Simulation summary

Within PET-MAD-S 1.6 (machine-learned potential), hexagonal Mo6RuAlC4 [P-6m2] is found to have a lowest Γ-point phonon frequency excluding acoustic modes (imaginary reported as negative) of 48.61 1/cm.
Within HSE06, orthorhombic Ti2Au2InGa3 [Fmmm] is found to have an isotropic aggregate VP of 4.312 km s⁻¹, a polycrystalline transverse sound velocity of 2.188 km s⁻¹ and a Debye temperature ΘD from the average sound velocity of 285.1 K.